rev-vdW-DF2 predicts that the band of the Si-O stretch of OH bonded to Si and Sn (one mode per cell) at the reacting site before the step Sn-O-H* + HfCl4 → Sn-O-HfCl3* + HCl (earlier: SnCl4 binds at O-H and loses Cl as HCl, then H2O replaces the grafted group's Cl with OH, releasing HCl (three times)) on SiO2(101) (α-cristobalite, 4.9 single silanols/nm²) (slab model with a cell area of 1.6 nm²) (remark: not checked against measurements) has an infrared intensity (per cell, field normal to the surface) of 40 km/mol.